First-principles data

With DFT (r2SCAN), we obtain for trigonal La2LiS3(0001) in P-3m1 a work function of 3.07 eV.